Simulation summary

Task: estimate the r2SCAN molecular dynamics result for a recoil event initiated on the molybdenum sublattice of MoS₂ (2H polytype, bonded to 6 S, 150-atom cell at 0 K, at r2SCAN+rVV10's lattice, kicked along [1 -0.71 -0.29 -0.73], 24° from pointing at a bonded neighbour, on a line that passes 1.0 Å from the S atom 2.2 Å ahead, one trajectory after a recoil of 20.6 eV).
Answer: distance of the struck atom from its site (at 70.85 fs) 2.59 Å, distance of the struck atom from its site (at 100.66 fs) 3.18 Å, distance of the struck atom from its site (at 155.01 fs) 3.68 Å, distance of the struck atom from its site (at 227.6 fs) 3.61 Å, distance of the struck atom from its site (at 341 fs) 3.29 Å and distance of the struck atom from its site (at 509.85 fs) 2.94 Å

Task: estimate the HISS result for an O vacancy near the interface of amorphous La2O3 on amorphous HfO2 (4.5 Å into the amorphous La2O3 from interface 2, at a site bonded to 4 La) (remark: one site in one model; the glass itself may hold the carrier; the same calculation in HSE06 missed its lab check).
Answer: transition level above valence band of amorphous La2O3 (+1/0) 4.53 eV

Q: What does r2SCAN meta-GGA give for one B atom captured by the N monovacancy in V₂N (P3̄1m) (the lowest of the inequivalent N sites, B next to 6 V, including the vacancy's formation, B taken from B2H6 with release of H2, removed N referred to the pure element) (remark: not checked against measurements)?
A: The solution energy (without zero-point energy) is 2.30 eV and the solution energy (with zero-point energy) is 1.99 eV.

Task: estimate the RPBE result for interstitial H at the coincidence interface of Al3Sc(111) with N-terminated wurtzite AlN(000-1) (one solute atom per 1.16 nm², matched at 4:13 surface cells, rotated by 13.9°, AlN strained by 3.2% and 3.2%) (remark: the same calculation in r2SCAN missed its lab check; an idealized interface, with no sites tried inside the AlN; on the faces it's nearly two separate defects; the conductor would break within itself first; the fracture surfaces are metastable).
Answer: Rice-Wang change in the work of separation per solute atom (negative if embrittling) (solute on the Al3Sc fracture surface) -0.39 eV

Q: What does RPBE give for an isolated Bi adatom on Zr(0001) (remark: the same calculation in r2SCAN+rVV10 missed its lab check on metal adatoms; the program warned about an electronic state; the slab's magnetism may be an artefact)?
A: The adsorption energy from the free atom (negative if bound) is -3.531 eV.

Q: What does r2SCAN+rVV10 on r2SCAN geometries give for an extra Ir atom in amorphous Hf2Si2O5N2 (mean over cells' lowest sites) (remark: not checked against measurements; a learned potential made the glass)?
A: The transition level above valence band (+3/+1) is 0.74 eV, the transition level above valence band (+1/0) is 1.56 eV and the transition level above valence band (0/-1) is 1.89 eV.

Q: What does ωB97M-V/SMD//B3LYP-D4 give for H₃PO₄-induced scission of the Si–O linkage of Si(OH)₃-OH in the aqueous phase (2 further explicit waters, etchant at 1 mol/L, associative path) (remark: this method missed its lab check; the change with temperature is unreliable)?
A: The Gibbs energy barrier at 80 °C (largest rise from the reactants or any minimum reached first) is 66.7 kJ/mol, the log10 of the Eyring rate per bond in s⁻¹ (80 °C, 1 mol/L of etchant) is 3.0, the Gibbs energy barrier at 160 °C (largest rise from the reactants or any minimum reached first) is 83.4 kJ/mol and the log10 of the Eyring rate per bond in s⁻¹ (160 °C, 1 mol/L of etchant) is 2.9.

Q: What does HSE06 hybrid DFT give for In on Ge's site next to a vacancy of Ge in diamond-cubic Ge (Fd-3m) (net spin 1 μB at charge 0 and 0 μB at charge -1) (remark: it has rearranged away from the named sites; a lower electronic state was found; the spin is unsure; depends on the cell's size; such barriers missed their lab check, and real ones can be far lower)?
A: The Marcus capture barrier (hole capture at charge -1) is 0.13 eV.

Task: estimate the HSE06 hybrid DFT result for Fe on Ge's site in rutile GeO2 (P42/mnm) (remark: this method missed its lab check on levels).
Answer: emission width at 300 K (electron capture at charge +1) 0.56 eV

Task: estimate the DD-PBE0 on HSE06 geometries result for C on O's site next to Ca on Ga's site in β-Ga2O3 (C2/m) (charge 0, spin 1/2, on the O site with 3 Ga at a mean 1.91 Å and the Ga site with 6 O at a mean 2.00 Å, about C1 symmetry, nucleus: O with 3 Ga at 1.84 to 1.91 Å, 2.93 Å from the atom with the most spin).
Answer: isotropic ¹⁷O hyperfine coupling a -20.4 MHz, axial ¹⁷O hyperfine coupling b (A∥ = a + 2b) -4.34 MHz, quadrupole coupling eQVzz/h of ¹⁷O 6.58 MHz and net spin on the atom (in its Voronoi cell) 0.026 electrons

Q: What does RPBE on r2SCAN geometries give for interstitial antimony diffusion in IrSi (Pnma) (axes b < a < c) (remark: not checked against measurements)?
A: The migration barrier (along [010]) is 2.54 eV, the migration barrier (in all three dimensions) is 2.77 eV and the solution energy at the highest saddle (against bulk Sb) is 5.37 eV.

Q: What does r2SCAN with semicore states give for an O atom (bonded to 3 Ga at 1.85 to 1.88 Å) in Ga-Zn-O in the amorphous phase (Ga:Zn at. ratio 5:1) (defect-free, quenched sample 6) (remark: such values missed their lab check; a learned potential made the glass)?
A: The quadrupole coupling C_Q of ¹⁷O is 5.86 MHz.